r2SCAN gives Cs2PbTa2O7 (Imm2) an E<sub>form</sub> of -2.57 eV atom⁻¹.
r2SCAN gives Na<sub>3</sub>Ac<sub>2</sub>(BO<sub>3</sub>)<sub>3</sub> (Amm2, orthorhombic) an E<sub>form</sub> of -2.86 eV atom⁻¹.